DFT results

| crystal | symmetry | functional | offset of the lowest direct gap above the band gap calculated with DD-RSH-CAM [eV] |
|---|---|---|---|
| Cs2NaAlP2 | Ibam | DD-RSH-CAM with spin-orbit coupling | 0.23 |